IrLa2Rh3 in R-3m, No. 166, (0001) face, half a plane of Ir termination above La by DFT (r2SCAN) => work function 2.98 eV
Ga2IrSc3 in P4/mmm, No. 123, (001) face, Ga termination above Sc and Ga by DFT (r2SCAN) => work function 4.16 eV
Au3Ca2Y in Cmmm, No. 65, (110) face, Ca termination above Au and Y by DFT (r2SCAN) => work function 2.95 eV
Ni2SnV in C2/m, No. 12, (10-1) face, 2 Ni termination above VSn by DFT (r2SCAN) => work function 4.50 eV
C3Ga2Ti5 in R-3m, No. 166, (0001) face, Ga termination above Ti and C by DFT (r2SCAN) => work function 4.50 eV
Ga3MgSr in I-4m2, No. 119, (112) face, Ga termination above SrMgGa by DFT (r2SCAN) => work function 3.77 eV
Al2Fe3Mn in Cmmm, No. 65, (110) face, Fe termination above Mn by DFT (r2SCAN) => work function 3.73 eV
CdCu2S2Se2Sn in Fmm2, No. 42, (100) face, CdSnS2 termination above Cu2Se2 by DFT (r2SCAN) => work function 5.13 eV